Computed values

formula	space group	case	theory	remark	result
GaAl3N4	R-3m	(11-20) facet, slab thickness = 5.8 Å	GGA-PBE	-	IP 4.7 eV
NbMo3N4	P-6m2	Zr substituting for Nb, 1 in 4	RPBE	-	N(E) within ~0.4 eV of E_F 0.343 states/eV per atom
GeSi2N4	Cc	neutral silicon-site vacancy (site 1 of 2), supercell size: 28 atoms	RPBE+D3	-	net spin magnetic moment per cell 4 μB; maximum local spin moment 0.251 μB
CrNi3	I4/mmm	-	revPBE	not the ground state	magnetic moment 0.3 μB per atom
Zn7S4Se2Te	R3m	Ga substituting for Zn (site 5 of 7), 1 in 21	r2SCAN meta-GGA	-	cell length a 3.949 angstrom; length of lattice vector c 68.08 angstrom; mean dopant-site bond length (CN = 4) 2.558 angstrom; volumetric strain based on volume per atom 1.065 %
Sb2SeS2	Pnma	-	PBE+D3(BJ)	-	volume 24 Å³ per atom
SrFe2As2	I4/mmm	(101) facet, slab thickness = 3.8 Å	GGA-PBE	doubtful	IP 4.4 eV
HfZr	R-3m	(10-10) surface, 5.5 Å film	PET-MAD-S 1.6 (machine-learned potential)	-	surface formation energy 1.8 J/m²